Computed values

compound & space group & case & theory & remark & result \\
\hline
TiSnPt$_2$S$_8$ & P3m1, trigonal & neutral interstitial Sn, simulation box of 36 atoms & TASK & doubtful: the moment doesn't fit the electron count, so bands are partly filled on this k-mesh & net spin magnetisation per cell 1.625 Bohr magnetons; largest local spin magnetic moment μ$_{spin}$ 0.570 Bohr magnetons \\
WAl$_5$ & P6$_3$22, hexagonal & Re atom occupying a W lattice site, 1 in every 6 substituted & MACE-MPA-0 (machine-learned potential) & - & ΔE$_{sub}$ -0.36 eV \\
La2CoAg & P21/m & (110) surface, 10.3 Å film & LDA & - & calculated band gap 0.00 eV \\
KCl$_2$ & C2/m, monoclinic & (010) surface, t$_{film}$ = 4.3 Å & LDA & - & ionization energy 6.55 eV \\
Ir$_3$Rh & - & (0001) film, ≈11 Å thick, Ir → Zn substitution at the outermost Ir sites & PBEsol & - & mean NN distance 2.679 Å; thickness between the outermost atoms 8.817 Å; nearest-neighbour separation between a substitutional atom and the host film 2.688 Å \\
spinel manganese gallium oxide & - & - & r2SCAN & not the ground state & atomic volume 10.8 Å3/atom \\
CuAlTe2 & I-42d & Hf substituting for Al, 10% Hf & r2SCAN & - & net spin magnetisation per cell 1 Bohr magnetons; largest local spin magnetic moment μ$_{spin}$ 0.553 Bohr magnetons \\
ordered Ga$_{0.75}$Al$_{0.25}$Te$_{0.25}$Se$_{0.75}$ & P3m1, trigonal & neutral Se monovacancy (site 1 of 6), simulation box of 64 atoms & GAM & doubtful: the cell, or its vacuum, may be too small for this result & calculated maximum gap around the Fermi energy 0.648 eV; calculated highest occupied to lowest unoccupied eigenvalue gap 0.648 eV \\
Y3PdAl3Si2 & P-62m & (10-10) surface, 11.8 Å film & HSE06 & - & calculated band gap 0.00 eV \\
Ca$_2$AgGa$_6$Sn & P$\bar{4}$m2, tetragonal & - & r2SCAN & - & average DOS within approximately ±0.4 eV of the Fermi level 0.222 states/eV per atom \\
Pt$_2$Pd$_9$Ag & P4/mmm, tetragonal & neutral O at an interstitial site, simulation box of 24 atoms & r2SCAN & - & maximum change in position of a host atom 0.203 Å \\
ordered W$_{0.5}$Mo$_{0.5}$S$_{0.5}$Se$_{1.5}$ & P2$_1$/m, monoclinic & sheet, 1-layer & TM & doubtful & average electron effective mass 0.44 m₀ \\
Ti$_4$InSnC$_2$ & P$\bar{6}$m2, hexagonal & - & OFR2 & - & average DOS within approximately ±0.4 eV of the Fermi level 0.430 states/eV per atom \\
Ti$_4$NiZn & P4/mmm, tetragonal & (101) surface, t$_{film}$ = 11.4 Å & r2SCAN & - & mean NN distance 2.621 Å; separation of the film's two opposite outermost atomic planes 10.25 Å; closest atom–atom distance 2.460 Å \\
Ba$_2$SrSb$_2$ & P$\bar{3}$m1, trigonal & (10$\bar{1}$1) surface, t$_{film}$ = 12.3 Å & r2SCAN+rVV10 & - & calculated E$_g$^dir 1.135 eV \\
Mg$_7$CoGe$_6$O$_{21}$ & P$\bar{1}$, triclinic & pair in the close arrangement & r2SCAN & doubtful: the cells may be in different spin or electronic states, so their differences needn't come from the stated change & E$_{int}$ of the pair (< 0 for attraction) -2.147 eV \\
V$_4$CrW & P2/m, monoclinic & - & PBEsol & - & bulk modulus B$_0$ 230 GPa \\
Ba2CaRuFe2O9 & P-3m1 & - & OFR2 & - & net magnetization 0.69 μ_B/atom \\
NiCu$_3$Al & Cm, monoclinic & - & r2SCAN & - & lattice parameter a 4.486 Å; cell length b 2.605 Å; cell parameter along the c axis 10.31 Å; crystal density 7.697 g/cm^3; mean NN distance 2.514 Å; average distance d$_{avg}$ from Cu to the 12 nearest atoms 2.565 Å \\
ScPt$_5$Pd$_2$ & I4/mmm, tetragonal & neutral Sc monovacancy, simulation box of 32 atoms & vdW-DF-C09 & - & average DOS within approximately ±0.4 eV of the Fermi level 0.994 states/eV per atom \\
CaLa$_2$Ir & R$\bar{3}$m, rhombohedral & (11$\bar{2}$0) surface, t$_{film}$ = 4.1 Å & BEEF-vdW & - & work function 2.94 eV \\
CoCu & R3m, rhombohedral & - & r2SCAN & - & average DOS within approximately ±0.4 eV of the Fermi level 0.581 states/eV per atom; near-E$_F$ spin polarization -53.13 %; largest local spin magnetic moment μ$_{spin}$ 1.940 Bohr magnetons \\
MgP$_2$H$_{10}$O$_{10}$ & P$\bar{1}$, triclinic & - & HSE06+D3 & - & calculated maximum gap around the Fermi energy 7.201 eV; calculated highest occupied to lowest unoccupied eigenvalue gap 7.201 eV \\
ordered Ba$_{1.5}$Ca$_{0.5}$AuO$_2$Cl & Pm, monoclinic & - & HSE06 & - & G$_{Hill}$ 15.79 GPa; E$_{Hill}$ 42.46 GPa; energy of mixing ΔE$_{mix}$ (reference states: Ba$_2$AuO$_2$Cl and Ca$_2$AuO$_2$Cl, both in space group R$\bar{3}$m) 27.31 meV per atom; Poisson's ratio (Hill) 0.344; speed of sound (longitudinal, polycrystalline) 3.448 km/s; polycrystalline transverse sound velocity 1.680 km/s \\
Mg2Hg3Te3SSe & C2221 & - & HSE06 & - & atomic volume 31.1 Å3/atom \\
Y$_3$Ni$_2$CuAl$_3$ & P$\bar{6}$2m, hexagonal & (10$\bar{1}$0) surface, t$_{film}$ = 12.1 Å & HSE06 & - & work function 2.92 eV \\
kyanite (Al2SiO5) & P-1 & Ir substituting for Si (site 2 of 2), 1 in 4 & r2SCAN & - & net spin magnetisation per cell 1 Bohr magnetons; largest local spin magnetic moment μ$_{spin}$ 0.473 Bohr magnetons \\
BiInO3 & Pna21 & (010) surface, 8.4 Å film & PBEsol & - & CBM depth below vacuum 3.26 eV \\
Mg$_2$HgSe$_3$ & Cc, monoclinic & - & HSE06 & - & average distance d$_{avg}$ from Hg to the 4 nearest atoms 2.677 Å \\
ordered Fe$_3$Al$_{0.5}$Ga$_{0.5}$Si$_2$ & P6/mmm, hexagonal & - & LDA & - & bulk modulus B$_0$ 193 GPa \\
2H-YCuO2 & P63/mmc & Ta substituting for Y, 25% Ta & AM05 & doubtful & net spin magnetisation per cell 0.368 Bohr magnetons; largest local spin magnetic moment μ$_{spin}$ 0.243 Bohr magnetons \\
SrAuZn$_3$ & I4mm, tetragonal & - & HSE06 & doubtful: it includes the strain energy of another functional's geometry & E$_{form}$ -0.35 eV/atom \\